DFT results

According to PBE, the TaTiRu₂ (100) surface in Pmma (8.8 Å film) has a calculated band-gap energy of 0.00 eV.
According to PBE, Al replacing Ge in BaGeF₆ in R3̄m (under +1.6% of biaxial strain in the (0001) plane, 1 in 4) has a calculated widest DOS gap near the Fermi level EF of 5.546 eV and a calculated ε(lowest unoccupied) − ε(highest occupied) of 0.028 eV.